AgMnSe2 in P-3m1, (11-20) surface, 5.6 Å film / r²SCAN+rVV10 / surface energy: 0.74 J/m2
tetragonal intermetallic CoPtNi₂ in No. 119, (100) surface, 9.0 Å thick film / r2SCAN / surface energy: 2.30 J/m2
ScInZnSe3 in P21/m, (010) surface, 5.8 Å film / PBEsol / surface energy: 0.53 J/m2
LaTl5Te4 in C2/m, (110) surface, 8.9 Å film / PBEsol / surface energy: 0.32 J/m2
hexagonal intermetallic LuPtSn in No. 189, (101̄0) surface, 12.8 Å thick film / vdW-DF2 (remark: doubtful: it includes the strain energy of another functional's geometry) / surface energy: 0.86 J/m2
Cs2RuCl6 in Fm-3m, (110) surface, 7.2 Å film / r2SCAN (remark: doubtful: the reference from which the result counts may be unsound) / surface energy: 0.10 J/m2
SnGe3Se3Te in Cm, (010) surface, 10.1 Å film / r2SCAN / surface energy: 0.30 J/m2
Pt2CuIn4 in R-3m, (11-20) surface, 4.3 Å film / r2SCAN / surface energy: 0.94 J/m2
ZrAgZn2 in Fm-3m, (110) surface, 9.0 Å film / PBEsol / surface energy: 1.47 J/m2
tetragonal barium iridium tin germanide BaIrSnGe in No. 129, (100) surface, 6.3 Å thick film / PET-MAD-S 1.6 (machine-learned potential) / surface energy: 0.82 J/m2
orthorhombic intermetallic NbAu in No. 67, (100) surface, 5.4 Å thick film / r2SCAN / surface energy: 1.83 J/m2
trigonal intermetallic PtAg in No. 164, (0001) surface, 9.5 Å thick film / LDA (remark: doubtful: it includes the strain energy of another functional's geometry) / surface energy: 1.44 J/m2
monoclinic intermetallic PtNi₆Zn₂ in No. 12, (100) surface, 3.8 Å thick film / MACE-MPA-0 (machine-learned potential) / surface energy: 1.81 J/m2
rhombohedral intermetallic AgAl₆ in No. 166, (112̄0) surface, 4.3 Å thick film / r²SCAN+D3(BJ)-ATM (remark: doubtful: it includes the strain energy of another functional's geometry) / surface energy: 1.22 J/m2
tetragonal intermetallic PtHg in No. 123, (110) surface, 16.8 Å thick film / SG4 (remark: doubtful: it includes the strain energy of another functional's geometry) / surface energy: 1.17 J/m2
monoclinic cesium protactinium fluoride Cs₂PaF₇ in No. 15, (001) surface, 7.0 Å thick film / PET-MAD-S 1.6 (machine-learned potential) / surface energy: 0.21 J/m2
orthorhombic intermetallic MgRh₃In₂ in No. 65, (010) surface, 13.4 Å thick film / r2SCAN / surface energy: 1.61 J/m2
RbAgO2 in Cmcm, (100) surface, 4.6 Å film / HISS (remark: doubtful: it includes the strain energy of another functional's geometry) / surface energy: 0.14 J/m2
cubic hafnium aluminum nitride Hf₆Al₂N in No. 225, (111) surface, 15.0 Å thick film / r2SCAN / surface energy: 1.98 J/m2
AgAlS2 in Pna21, (100) surface, 16.4 Å film / PET-OMat-S (machine-learned potential) / surface energy: 0.41 J/m2
orthorhombic intermetallic BaCuGa₂ in No. 63, (001) surface, 10.6 Å thick film / r²SCAN+D3(BJ)-ATM / surface energy: 1.02 J/m2
LaPd5Ag2 in I4/mmm, (100) surface, 4.2 Å film / HSE06 (remark: doubtful: it includes the strain energy of another functional's geometry) / surface energy: 1.16 J/m2
beta-barium hexafluorozirconate, (110) surface, 6.3 Å thick film / r2SCAN / surface energy: 0.37 J/m2
Ti2Ta in P6/mmm, (10-11) surface, 6.8 Å film / EAM (force field) (remark: doubtful: the cells may differ in a second way, such as a distortion that only some of them made, so their differences needn't come from the stated change) / surface energy: 1.43 J/m2
tetragonal intermetallic Ru₂PtNiAl₄ in No. 123, (110) surface, 10.6 Å thick film / HSE12 (remark: doubtful: it includes the strain energy of another functional's geometry) / surface energy: 2.17 J/m2
rhombohedral dibarium nitride in No. 166, (101̄1) surface, 6.7 Å thick film / PBEsol / surface energy: 0.28 J/m2
monoclinic intermetallic NbW₃Mo₆ in No. 11, (010) surface, 4.4 Å thick film / HSE06 (remark: doubtful: it includes the strain energy of another functional's geometry) / surface energy: 3.24 J/m2
KLi2Sb in Pmmn, (010) surface, 14.0 Å film / r2SCAN / surface energy: 0.38 J/m2
Ga-III in I4/mmm, (110) surface, 10.0 Å film / PBEsol / surface energy: 0.72 J/m2 [lab value: Ga (Cmce): mean surface energy 0.767 J/m² (283 to 293 K)]
orthorhombic yttrium iridium boride YIr₂B₂ in No. 70, (010) surface, 9.2 Å thick film / PBEsol / surface energy: 2.13 J/m2
tetragonal intermetallic InAl₈ in No. 139, (100) surface, 8.8 Å thick film / LDA (remark: doubtful: it includes the strain energy of another functional's geometry) / surface energy: 0.92 J/m2
monoclinic lutetium oxide LuO₂ in No. 12, (010) surface, 3.6 Å thick film / MACE-MPA-0 (machine-learned potential) / surface energy: 1.29 J/m2